Simulation summary

Within BEEF-vdW, Pb3CdTe4 (space group Pmmm, #47) (+2% (001) biaxial strain) is found to have an energy relative to the unstrained cell of 5.819 meV/atom and a mean in-plane stress, positive in tension of 1.338 GPa.

Within DFT-PBEsol, lead(II) telluride (space group P6_3/mmc, #194) (-2.4% (11-20) biaxial strain) is found to have an energy relative to the unstrained cell of 6.016 meV/atom and a mean in-plane stress, positive in tension of -1.168 GPa.

Within DFT (LDA), AgCNS (space group Pnnm, #58) (-0.75% (001) biaxial strain) is found to have an energy relative to the unstrained cell of 0.260 meV/atom and a mean in-plane stress, positive in tension of -0.285 GPa.

Within MACE-MPA-0 (machine-learned potential), MgAl2O4 (space group Cmcm) (+1% uniaxial strain along [001], other dimensions held) is found to have an energy relative to the unstrained cell of 1.057 meV/atom and a uniaxial stress, positive in tension of 3.792 GPa.